1. LaPtGa2Al4 (P4/mmm): HSE06 atomic volume 18.9 Å^3/atom
2. LaIrRhSnP (P4/nmm): r2SCAN+SOC atomic volume 18.9 Å^3/atom
3. B4CO4 (I-4): MACE-MPA-0 (machine-learned potential) atomic volume 7.0 Å^3/atom
4. ordered MgS0.6Se0.4 (Immm): PBEsol atomic volume 18.5 Å^3/atom
5. CdZn2Se3 (P3m1): PBEsol atomic volume 24.2 Å^3/atom
6. BaHg2AlGe (C2): PBEsol atomic volume 24.6 Å^3/atom
7. ordered In0.75Al0.25As (Fmm2): r2SCAN atomic volume 26.9 Å^3/atom
8. ordered MoS0.5Te1.5 (Pmn21): rVV10 atomic volume 24.7 Å^3/atom
9. Ba2Mg6Si3 (P-62m): LAK atomic volume 26.0 Å^3/atom
10. BaYCuSe3 (P21/m): HSE06 atomic volume 27.2 Å^3/atom
11. BiSbSTe2 (Cm): rev-vdW-DF2 atomic volume 30.6 Å^3/atom
12. Mg3IrAu2 (P4/mmm): PET-OMat-S (machine-learned potential) atomic volume 17.0 Å^3/atom
13. ordered Cd0.6Zn0.1Hg0.3Se0.2Te0.8 (Pm): PBEsol atomic volume 32.4 Å^3/atom
14. Ta4In (C2/m): PBEsol atomic volume 18.3 Å^3/atom
15. CuGa2PSe2 (I-4m2): TM atomic volume 21.0 Å^3/atom
16. GaAl2B2N5 (Imm2): PBEsol atomic volume 8.6 Å^3/atom